Calculated properties

- amorphous HfO2 surface with an OH density of 6.7 nm⁻², full inhibitor layer of butylamine (bound by BuNH2 + OH* → C4H10N* + H2O), 1.19 nm² cell, 4.2 molecules per nm²: r²SCAN+rVV10 (remark: one patch of a glass that a learned potential made; the full layer is unfavourable at 200 °C and 100 Pa) mean length of the N-Hf bonds to the surface 2.25 Å, mean Bader charge of a molecule's largest adsorbed fragment -0.64 e, change in the cell's dipole moment from the uninhibited surface (positive if its positive end points outward) 0.25 e Å